Compound  Space group  Theory  Remark  net magnetization [μB/atom]  experimental value
Ir2S3  Pbcn  DFT (r2SCAN)  -  0.00  -
Zr3AlSi2N  Fd-3m  DFT (r2SCAN)  -  0.00  -
ZnCo2O4  R3m  DFT (r2SCAN)  the magnetic order is undecided  0.29  -
Hf2O  P-3m1  DFT (PBEsol)  -  0.00  -
TlPbCuSiO4  P21  r2SCAN+U  -  0.00  -
NbSiO4  I41/amd  DFT (r2SCAN)  -  0.00  -
MgNbB4  Pmma  DFT (r2SCAN)  -  0.00  -
As2Se3  R-3  r2SCAN+rVV10  -  0.00  -
KCdCl3  Pnma  r2SCAN+rVV10  -  0.00  -
FePd3  P63/mmc  DFT (r2SCAN)  -  1.08  FePd3 (phase not stated): saturation moment per atom 1.09 μB (atomically ordered, extrapolated to 0 K and infinite field, magnetic induction)
LiZn2SnO4  I-42m  DFT (r2SCAN)  -  0.00  -
SrGaAsO  P63mc  r2SCANh  -  0.00  -
CaNi2O3(O2)  Pmmn  r2SCAN+U  -  0.00  -
Cs2ZrO3  Cmcm  r2SCAN+rVV10  -  0.00  -
CuNb3O8  P-1  DFT (PBEsol)  -  0.00  -
CaCuNiO4  Pnma  DFT (r2SCAN)  the magnetic order is undecided  0.14  -
AlVO4  P3121  r2SCAN+U  -  0.00  -
TiPd5Hg2  P4/mmm  DFT (r2SCAN)  -  0.00  -
GdTiMoO6  P21/m  r2SCAN+U  -  0.00  -
LiLaSn  F-43m  DFT (r2SCAN)  -  0.00  -
La9Cu4Pd5O18  P4/mmm  DFT (r2SCAN)  -  0.00  -
Mo4ReSi3  I4/mcm  DFT (r2SCAN)  -  0.00  -
Mg5Si3  P63/mcm  DFT (r2SCAN)  -  0.00  -
MgTlAlGeAs4  I-4  r2SCAN+rVV10  -  0.00  -